crystal  space group  system  method  remark  result
O vacancy with 2 H atoms added near the interface between Al2O3 and GaN(0001)  -  depth 1.1 Å in a-Al2O3 from interface 1 with the Ga face (0001) of GaN  r2SCAN  one site in one model; one charge is only metastable; the same calculation in HSE06 missed its lab check  ε(+2/+1) − E_VBM, GaN 2.63 eV
dissociation of adsorbed MoF5 into MoF4* and F* on Si-terminated Mo3Si(110) bearing 5.9 CH3 per nm²  -  surface cell area 1.35 nm²  harmonic transition-state theory on RPBE//rev-vdW-DF2  the surface itself rearranges; the layer rearranges into a higher form than its reference, and a lower one may exist; may be too fast, as any rise to the separated fragments isn't counted; further bonds break past the saddle  log10(s_r) at 300 °C, with s_r the reactive sticking coefficient without blocking by the layer -14.1
Ga7AlAs8  #216  Au substitutional on Ga, ordered compound, not a random alloy, Wyckoff site 4a, 4 × As at d_avg = 2.46 Å, Δμ_i = 0 for every element i (relative to the pure element)  r2SCAN with HSE06 band edges  not checked against measurements  formation energy (E_F = E_g/2) 2.12 eV; defect charge state q (E_F at midgap) -1 e
non-crystalline In–Ga–Zn oxide with [In]:[Ga]:[Zn] = 2:1:2  -  O atom (bonded to 1 Ga and 3 Zn; 3.43 Å from the defect) at an O vacancy (charge +2; the missing O was bonded to 1 In, 1 Ga and 2 Zn; nearest metals Ga at 2.1 Å, Zn at 2.4 Å, In at 2.6 Å, Zn at 2.8 Å and In at 3.1 Å)  r2SCAN  such values missed their lab check; a learned potential made the glass; includes a lasting rearrangement of the glass  ¹⁷O C_Q 1.59 MHz; quadrupole asymmetry parameter η 0.66
WCl(a) → W(a) + Cl(a) step on a tetragonal WSi2(112) slab with Si termination and a pre-existing O adlayer of 14.5 atoms per nm²  -  surface cell area 1.24 nm²  r2SCAN+rVV10//rev-vdW-DF2  the same calculation in rev-vdW-DF2 missed its lab check on clean surfaces' barriers; the surface itself rearranges; the layer rearranges into a higher form than its reference, and a lower one may exist; an adsorbed state may be short-lived; the layer has a lower arrangement that the search missed; the barrier may be too high, as the path starts above the reactants' lowest state; may include a further rebuilding of the surface; no saddle, and the path may rise further  highest energy on the proposed pathway, referenced to products adsorbed on separate slabs 1.95 eV
fluorinated m-HfO2(-111) with 18.3 F/nm²  -  ligand transfer F* + Al(CH3)3 → CH3* + AlF(CH3)2, which hands CH3 to a top Hf atom (originally bonded to 5 F and 3 O; already with 1 CH3 in place of as many F), 1.31 nm² surface cell  RPBE//r2SCAN+rVV10  r2SCAN+rVV10 missed its lab check on barriers; a higher saddle may lie on the way; a surface atom is also pulled from its site; the product has a lower form; the starting surface has a lower form; the surface is metastable, as it has a lower form  overall barrier including desorption (largest rise from any state to a later one) 0.84 eV
CHC(O)CHCC_ads on rhodium (100)  -  -  rev-vdW-DF2  -  smallest bond length between C of the adsorbate and Rh of the surface 1.93 Å; smallest bond length between O of the adsorbate and Rh of the surface 2.13 Å; r_max(C–C), adsorbate-internal bonds 1.50 Å; longest C-H bond length in the adsorbate 1.10 Å; internal C-O bond length of the adsorbate 1.29 Å
zinc in place of an tantalum atom in amorphous Ta50Si20N30  -  averaged over sites  RPBE on r2SCAN geometries  not checked against measurements; a learned potential made the glass; sites were chosen for an easy hop of the host's atom  defect-pair binding energy with a neighbouring V_Ta (positive: attractive, negative: repulsive) 0.15 eV
p(2×2) asymmetric-dimer reconstruction of clean Ge(100)  -  adsorbed product of the step SiH3(NiPr2) → SiH3* + NiPr2*, adsorbed at an areal density of 0.78/nm²  r2SCAN on r2SCAN+rVV10 geometries  the product may have lower forms  change in vacuum level on adsorption (after minus before) -0.42 eV
the reaction Ir(chd)* → Ir(cyclo[CH2CHCHCHCHCH])* + H* on Ir(100)  -  chd: 1,3-cyclohexadiene  harmonic transition-state theory on RPBE//rev-vdW-DF2  -  log10 of the rate constant of the forward reaction in s⁻¹ at 200 °C 1.8; log10 of the rate constant of the forward reaction in s⁻¹ at 300 °C 3.5; log10 of the rate constant of the forward reaction in s⁻¹ at 400 °C 4.7; log10 of the site-normalized backward rate constant in s⁻¹ at unit coverages, 300 °C 0.5
non-crystalline In–Ga–Zn oxide with [In]:[Ga]:[Zn] = 2:3:1  -  O atom (neighbours Ga at 1.88 Å (which has 4 O), Ga at 1.88 Å (4 O), Ga at 1.89 Å (5 O)), quenched structure 3, no defects, broadening of 1 eV, energy axis shifted so the ZnO peak matches experiment  r2SCAN with a full core hole  such values missed their lab check; a learned potential made the glass  O K-edge XANES onset energy at σ = 0.25 Mb 532.79 eV; O K-edge XAS intensity-weighted average energy (IWAE, 528–548 eV) 538.86 eV; position of the 1st of 2 absorption peaks at the O K edge 535.1 eV; O K-edge NEXAFS peak energy (2nd peak out of 2) 537.2 eV
HfZrO4 (hafnium zirconate)  #2  Cd substitutional on Zr, alloy with ordered site occupancies  r2SCAN with HSE06 band edges + a polaron self-interaction correction  -  ZPL energy for electron capture by the -1 charge state 4.12 eV; Franck–Condon shift for electron capture at charge -1 1.02 eV; average phonon energy for electron capture in charge state -1 52 meV; lower bound on the Huang–Rhys factor S for electron capture in charge state -1 19.5; classical energy barrier to non-radiative electron capture by the defect in charge state -1 2.36 eV; emission linewidth at 300 K for electron capture by the -1 charge state 0.62 eV
wurtzite AlN  P63mc  Ge on Al's site next to O on N's site, charge -1, spin 1/2, about C1 symmetry, nucleus: Al with 4 N at 1.85 to 1.90 Å, 3.14 Å from the atom with the most spin  r2SCAN on HSE06 geometries  this charge is never the stable one  aluminum-27 nuclear quadrupole coupling eQV_zz/h 3.39 MHz; spin density integrated over the atom's Voronoi cell 0.004 electrons
Si2N2O  Cmc21  Al on Si's site next to B on Si's site, charge +1, spin 3/2, about C1 symmetry, nucleus: Al with 1 O at 1.67 Å and 3 N at 1.79 to 1.90 Å, part of the defect, 1.89 Å from the atom with the most spin  r2SCAN on HSE06 geometries  the isotropic part lacks core polarization  ²⁷Al Fermi contact coupling A_iso -16.7 MHz; ²⁷Al anisotropic hyperfine constant b (A∥ = a + 2b) 0.21 MHz
amorphous ternary oxide containing gallium and zinc in a mole ratio of 1 to 1  -  O atom (of a hydroxyl; neighbours Zn at 1.92 Å (which has 4 O), Zn at 2.11 Å (4 O), Zn at 2.21 Å (4 O); H at 0.976 Å; 0.98 Å from the defect) at interstitial H (charge +1; as a hydroxyl; nearest metals Zn at 2.4 Å, Zn at 2.4 Å, Zn at 2.4 Å, Zn at 2.7 Å and Ga at 2.7 Å), convolved with a 1 eV broadening function, energies calibrated on the observed peak of ZnO  LAK with a full core hole on r2SCAN geometries  not checked against measurements; a learned potential made the glass  cross section at the 1st of 3 maxima in the O K-edge NEXAFS spectrum 1.53 Mb; O K-edge absorption cross section at the 2nd of 3 peaks 0.96 Mb; oxygen K-edge X-ray absorption cross section at peak 3 of 3 0.54 Mb
freestanding (111)-oriented ZrO2 thin film 6 cation layers thick, cut from the ferroelectric orthorhombic Pca2_1 phase  -  bulk polarization along c, 1×2 supercell (92 Å²) containing 2 La in place of Zr in the central layers and 1 O vacancy, with 2 OH⁻ bound to the positive termination and as many H⁺ to the negative  PBEsol on r2SCAN+rVV10 geometries  not checked against measurements; sensitive to the arrangement of H; its sign can depend on which middle layer the dopants took  vacuum-level offset of the doped film minus that of the undoped film (positively polarized surface relative to negatively polarized surface) -0.73 eV
diamond cubic Si  Fd-3m  Au on Si's site next to S on Si's site, charge +1, spin 1, about C3v symmetry, nucleus: Si with 4 Si at 2.33 to 2.36 Å, 3.81 Å from the atom with the most spin, mean of 3 alike  r2SCAN on HSE06 geometries  the ground state is unsure  spin density integrated over the atom's Voronoi cell 0.005 electrons
monoclinic gallia  -  Li–Be complex (Li_Ga–Be_Ga), charge 0, spin 1/2, on the Ga site with 4 O at a mean 1.84 Å and the Ga site with 4 O at a mean 1.84 Å, about C1 symmetry, nucleus: O with 2 Ga at 1.87 to 1.96 Å and 1 Li at 1.93 Å, with the most spin  HSE06  -  l = 1 component of the spin population in the atom's PAW sphere 0.544 electrons
TaB2  P6/mmm  O trapped at a vacancy of B  r2SCAN+rVV10 on rescaled r2SCAN geometries  not checked against measurements; the real crystal is probably full of vacancies, unlike this ideal one  log10 of the vacancy-to-host-atom ratio at which half of the oxygen is trapped at 100 °C -8.6; log10 of the vacancy-to-host-atom ratio at which half of the oxygen is trapped at 400 °C -5.1; log10 of the vacancy-to-host-atom ratio at which half of the oxygen is trapped at 800 °C -3.5
an O vacancy near the interface of amorphous Al2O3 on amorphous SiO2  -  6.1 Å into the amorphous SiO2 from interface 1, total charge 0, reaction: among the atoms of Si-Si + HF, a step that breaks F-H and forms Si-H and Si-F  r2SCAN  one path at one site in one model; a more direct path may be much lower; may include a change elsewhere in the stack; the reactants have a lower arrangement; only H's modes are counted, with one too many at the saddle; not checked against measurements  change in forward barrier height due to zero-point energy, for hydrogen -0.053 eV; ΔZPE of the forward barrier for D -0.038 eV; zero-point correction to the reverse barrier with hydrogen -0.005 eV; zero-point energy correction to the reverse barrier for deuterium -0.003 eV; ZPE(final state) − ZPE(initial state), H isotope -0.049 eV; reaction ZPE change, products minus reactants, with D -0.034 eV
fluorinated α-Al2O3(0001), θ(F) = 15.3 nm⁻²  -  ligand transfer F* + CH3COCl → Cl* + CH3COF, which hands Cl to a top Al atom (originally bonded to 3 O and 3 F), 1.37 nm² surface cell  r2SCAN+rVV10  the saddle covers only part of the step  interatomic Cl-Al distance in the activated complex (bond made by the reaction) 2.22 Å; interatomic C-F distance in the activated complex (bond made by the reaction) 2.70 Å; C-Cl separation at the saddle point (bond broken in the reaction) 2.40 Å; r‡(F-Al), shorter of two cleaved bonds 1.70 Å; r‡(F-Al), longer of two cleaved bonds 1.92 Å; ω_imag at the TS, lower bound on its absolute value 83 cm⁻¹
hydroxylated monoclinic ZrO2(-111) surface (4.5 bridging OH/nm²)  -  C atom (bonded to H, 2 C and Hf; one of 8 alike) of intact adsorbed Hf(MeCp)2Me(OMe), adsorbed at an areal density of 0.75/nm²  PBEsol ΔSCF on r2SCAN+rVV10 geometries  its lab check passed, but had no case like this  BE(C 1s) relative to E_vac of the surface prior to adsorption (single-line experimental calibration) 289.20 eV
atomic Cl on the Ni-terminated δ-Ni2Si(100) surface  -  axes b < a < c, 1.9 Cl atoms/nm², most stable site  BEEF-vdW on rescaled rev-vdW-DF2 geometries  the same calculation in rev-vdW-DF2 missed its lab check on pure metals; the clean slab may be magnetic  energy of HCl(g) → adsorbed Cl + ½ H2(g), negative if exothermic -1.11 eV
wurtzite GaN  P63mc  Be on Ga's site next to a vacancy of N, net spin 1 μB at charge +1 and 0 μB at charge 0  HISS + one-dimensional multiphonon theory with HSE06 coupling  one charge is never the lowest (negative U); from an extrapolated curve; other routes probably dominate; such values missed their lab check badly, and real capture can be far faster  σ_p(T = 300 K) for direct multiphonon capture of a hole at a defect of charge 0 3.1e-17 cm²
In at the (10-13)[1-210] symmetric tilt grain boundary of hcp Ru  -  0.67 nm² per solute atom  r2SCAN  only its sign was checked against measurements; the host has moments that may be an artifact  change in Griffith work of interfacial separation per solute atom (Rice-Wang, negative if embrittling), solute kept at the site where cleavage finds it -1.87 eV; change in the Griffith work of interfacial separation due to the solute (solute left at the site where cleavage finds it) -0.45 J m-2
ZnO(0001) (wurtzite, hydroxylated, bridging OH 5.6/nm²)  -  band of the symmetric Mo-O stretch of O bonded to Mo and Zn (one mode per cell) at the reacting site after the step O-H* + MoO2Cl2 → O-MoO2Cl* + HCl, cell area 1.1 nm²  r2SCAN+rVV10  the slab has an unscreened polarization field; the product may have lower forms  average length of the stretching bonds 1.784 Å; longitudinal interatomic force constant (Cartesian IFC) of the bond 31.2 eV/Å²
the reaction Ti(CH3)Cl2* → TiCl2* + CH3* on N/Ti-terminated TiN(100)  -  -  rev-vdW-DF2  this method puts whole depositions too far uphill  ΔE of reaction with adsorbates at infinite separation 0.67 eV
interstitial hydrogen near the interface between amorphous La2O3 and the underlying amorphous SiO2  -  2.4 Å inside a-SiO2 from interface 1, coordinated by 1 O (q = +1) or 1 Si (q = -1)  r2SCAN  one site in one model; a metastable level in HSE06; the same calculation in HSE06 missed its lab check  thermodynamic transition level ε(+1/0) relative to the valence band maximum of amorphous La2O3 2.88 eV
4H-SiC(0001), with one OH on each top Si atom  -  band of the antisymmetric C-H stretch of CH3 bonded to N (the lower in wavenumber of 2 such; 7 modes per cell) at the reacting site after the step O-H* + Hf(NMe2)4 → O-Hf(NMe2)3* + HNMe2, 1.0 nm² cell  rev-vdW-DF2  an idealized termination; the product may have lower forms  intensity-weighted centroid of the harmonic frequencies 2890 cm⁻¹
solid MgO  Fm-3m  etch reaction MgO(s) + 2 HCl(g) + 2 N2H4(g) → MgCl2(N2H4)2(g) + H2O(g)  ωB97M-V//r2SCAN+rVV10  only r2SCAN+rVV10 has a lab check's verdict  total reaction energy per atom removed -1.20 eV
H2O* + Br* → HBr* + OH* over Mo(321) at an Br precoverage of 6.3 per nm²  -  surface cell area 1.11 nm²  r2SCAN+rVV10//rev-vdW-DF2  the same calculation in rev-vdW-DF2 missed its lab check on clean surfaces' barriers; the saddle has no imaginary mode on a rigid slab; the saddle is mainly another motion than the bond's breaking  barrier height from the separately adsorbed reactants 0.94 eV; reverse reaction barrier with respect to separately adsorbed products 0.18 eV
GaP (gallium(III) phosphide)  #216  (111)-oriented surface, 18.9 Å thick slab, stepped cut, 7.71 × 7.71 Å surface cell, γ = 60°, topmost Ga atom on one of the two faces  r2SCAN  may depend on the slab's thickness  Bader charge (lower of 2 distinct values) 0.77 e; Bader atomic charge (maximum of 2 unique values) 0.78 e; distance from gallium to the closest phosphorus atom (lesser of 2 distinct values) 2.289 Å; longer of the 2 distinct Ga–P nearest-neighbour distances 2.404 Å